tetragonal scheelite BiO4V, Pt_V, 1/4 substitution / r²SCAN+rVV10 / calculated max. energy gap near E_F 1.111 eV / calculated highest occupied to lowest unoccupied eigenvalue gap 0.000 eV
Fe4NiPd2Pt2 in #12 / GGA-PBEsol / electronic DOS in a window of about ±0.2 eV centered on the Fermi energy 0.858 states/eV per atom / spin polarisation of the electronic states near the Fermi level -59.87 % / G_Hill 69.39 GPa / Young's modulus (Voigt–Reuss–Hill average) 187.5 GPa / maximum local spin moment 2.903 μB / Poisson's ratio ν_H in the Hill approximation 0.351
SnPt3Se8 in C2/m, neutral F interstitial, 24-atom cell, from the pure elements / HSE (remark: doubtful: it includes the strain energy of another functional's geometry) / formation energy E_f -0.78 eV
Ag4BaZn in #187 / MACE-MPA-0 (machine-learned potential) / G_Hill 17.40 GPa / Young's modulus (Voigt–Reuss–Hill average) 46.54 GPa / elastic stiffness coefficient c11 65.82 GPa / elastic stiffness coefficient c12 33.25 GPa / elastic stiffness coefficient c13 38.83 GPa / elastic stiffness coefficient c33 80.68 GPa
hexagonal N3W2 / rVV10 / electronic DOS in a window of about ±0.2 eV centered on the Fermi energy 0.405 states/eV per atom
GeNa2S3 in #14, Te_S (5-fold site), 1/12 substitution / OFR2 (remark: doubtful: it includes the strain energy of another functional's geometry) / substitutional energy 0.81 eV
FFrO2Se in #11, (010)-oriented surface, thickness t = 13.2 Å / sX-LDA / calculated lowest direct bandgap 4.860 eV
L12 Fe3Ga, Hg_Ga, 1/8 substitution / r²SCAN+rVV10 / electronic DOS in a window of about ±0.4 eV centered on the Fermi energy 0.499 states/eV per atom / spin polarisation of the electronic states near the Fermi level -48.92 % / total magnetic moment per cell 59.06 μB / maximum local spin moment 2.655 μB
LaNaSe2 in #166, V_La^0, relative to the pure elements, supercell of 52 atoms / r²SCAN / formation energy E_f 9.77 eV
Hf4Rh5Sc in #123, (110)-oriented surface, thickness t = 6.9 Å / HISS / electronic DOS in a window of about ±0.2 eV centered on the Fermi energy 0.467 states/eV per atom
Ag3Te in Pm-3m, neutral Te vacancy, 32-atom cell, Ag-rich / PET-MAD-S 1.6 (machine-learned potential) / formation energy E_f 1.34 eV
ordered SrCuSb0.5As0.5 in #74 / HSE (remark: doubtful: it includes the strain energy of another functional's geometry) / formation enthalpy -0.79 eV/atom
TaFeB in P-62m, (10-10) surface, 10.2 Å film / HSE (remark: doubtful: it includes the strain energy of another functional's geometry) / surface formation energy 2.26 J/m²
HgO3Zn2 in #43 / GGA-PBEsol / G_Hill 23.54 GPa / Young's modulus (Voigt–Reuss–Hill average) 66.39 GPa / Poisson's ratio ν_H in the Hill approximation 0.410
Pt3Si in Pnma, Co substituting for Pt (site 2 of 2), 1 in 24 / GGA-PBEsol / electronic DOS in a window of about ±0.4 eV centered on the Fermi energy 0.386 states/eV per atom / spin polarisation of the electronic states near the Fermi level -11.69 % / total magnetic moment per cell 0.521 μB / maximum local spin moment 0.621 μB
Mo3Ta5 in #123, (110)-oriented surface, thickness t = 6.8 Å / HSE / vacuum work function 4.80 eV
ordered CdS0.75Se0.25 in #47 / SOGGA11 / formation enthalpy -0.55 eV/atom
YPdAl5 in P4/mmm, neutral Pd vacancy, 28-atom cell / HSEsol / electronic DOS in a window of about ±0.4 eV centered on the Fermi energy 0.265 states/eV per atom
MnS2O6F2 in P-3, sheet, 2 layers / rVV10 / maximum local spin moment 4.364 μB
RuV4W, slab cut parallel to the (110) plane, ~8 Å thick, outermost Ru replaced by Os / HSE / vacuum work function 4.90 eV
TiMn2Ga5 in I4/mmm, (100) surface, 7.6 Å film / MACE-MPA-0 (machine-learned potential) / surface formation energy 1.27 J/m²
Mg14NiSn in #187, B_i^0, 32-atom simulation cell / LDA / electronic DOS in a window of about ±0.4 eV centered on the Fermi energy 0.390 states/eV per atom
ordered Nb2BSn0.5Ge0.5 in #187, (11-20)-oriented surface, thickness t = 4.9 Å / HISS (remark: doubtful: it includes the strain energy of another functional's geometry) / surface formation energy 2.68 J/m²
Ni7Sn in #225, N_i^0, 32-atom simulation cell / OFR2 / electronic DOS in a window of about ±0.4 eV centered on the Fermi energy 1.187 states/eV per atom / spin polarisation of the electronic states near the Fermi level -35.88 % / total magnetic moment per cell 8.436 μB / maximum local spin moment 0.680 μB
Pt5Al in P4/mmm, (110) surface, 3.9 Å film / mBEEF / vacuum work function 5.61 eV
Ga2IrZr in #63 / HSE / electronic DOS in a window of about ±0.2 eV centered on the Fermi energy 0.303 states/eV per atom
GaIr3Sc2 in #164, (10-10)-oriented surface, thickness t = 3.8 Å / HSE (remark: doubtful) / calculated energy gap 0.36 eV
Pd2PtSc in #123, V_Pt^0, relative to the pure elements, supercell of 32 atoms / r²SCAN+SOC (remark: doubtful: it includes the strain energy of another functional's geometry) / formation energy E_f 2.17 eV
MnS2, free-standing 2D crystal / r²SCAN / lattice parameter a 3.365 Å / thickness d from the bottommost to the topmost atom 2.612 Å
ordered In0.25Ga0.25Al0.5N in #12, (010)-oriented surface, thickness t = 7.5 Å / LDA / vacuum work function 4.78 eV
Ca3N2 in #164, (10-11)-oriented surface, thickness t = 8.9 Å / LDA (remark: doubtful: it includes the strain energy of another functional's geometry) / surface formation energy 0.85 J/m²
Sc2TiO5 in Cmcm, (001) surface, 5.0 Å film / HSE03 / calculated lowest direct bandgap 4.658 eV